Computed values

crystal, case, functional, remark, mean effective coordination number of Y, mean bond length of Y [Å], mean Bader charge of Y [e], shortest distance from Y to Y [Å], shortest distance from Y to O vacancy [Å], mean change in the bond vectors far from the dopants [Å]
unsupported 6-cation-layer (111) slab cleaved from ferroelectric o-Hf₀.₅Zr₀.₅O₂ (Pca21), "c polar axis, Hf and Zr ordered in alternate planes, 1×2 lateral cell, 2 pairs of OH⁻ (positive face) and H⁺ (negative face), 2 Y at Hf sites plus 1 O vacancy per 91 Å² cell, dopants in the surface cation layer of the positive face", r2SCAN+rVV10, not checked against measurements; includes a lasting rearrangement of the host, 5.95, 2.309, 2.27, 7.26, 3.48, 0.00